zinc blende gallium arsenide, Hᵢ-Si_Ga complex, charge +1, spin 1/2, about C3v symmetry, nucleus: As with 4 Ga at 2.43 to 2.46 Å, 3.66 Å from the atom with the most spin, mean of 3 alike by DD-PBE0 on HSE06 geometries (remark: this charge is never the stable one; the isotropic part lacks core polarization) -> isotropic ⁷⁵As hyperfine coupling a 41.8 MHz, axial ⁷⁵As hyperfine coupling b (A∥ = a + 2b) 6.54 MHz